First-principles data

| Crystal | Space group | Case | Method | Remark | Result |
|---|---|---|---|---|---|
| β-Si3N4 | P63/m | Mn on Si's site, charge -2, spin 5/2, about Cs symmetry, nucleus: Si with 4 N at 1.65 to 1.76 Å, 3.13 Å from the atom with the most spin, mean of 2 alike | HSE | - | site spin magnetisation (Voronoi-cell integration) 0.014 electrons; PAW-sphere s spin population of the atom 0.002 electrons; p contribution to the site's PAW-sphere spin magnetisation 0.004 electrons; d-projected spin magnetization within the atom's PAW sphere 0.005 electrons |
| alpha-quartz silicon dioxide | - | V_Si, charge -1, spin 1/2, about C1 symmetry, nucleus: Si with 4 O at 1.61 to 1.64 Å, 3.68 Å from the atom with the most spin | HSE | this charge is never the stable one | site spin magnetisation (Voronoi-cell integration) 0.001 electrons; d-projected spin magnetization within the atom's PAW sphere 0.001 electrons |
| diamond cubic Si | Fd-3m | B on Si's site next to S on Si's site, charge 0, spin 1/2, about C3v symmetry, nucleus: Si with 1 B at 2.02 Å and 3 Si at 2.36 to 2.38 Å, 2.02 Å from the atom with the most spin, mean of 3 alike | PBEsol on HSE06 geometries | probably depends on the cell's size | site spin magnetisation (Voronoi-cell integration) 0.011 electrons |
| Si2N2O | Cmc21 | N on O's site next to a vacancy of O, charge 0, spin 1/2, about Cs symmetry, nucleus: Si with 4 N at 1.69 to 1.73 Å, 1.69 Å from the atom with the most spin, mean of 2 alike | r²SCAN on HSE06 geometries | - | site spin magnetisation (Voronoi-cell integration) -0.003 electrons |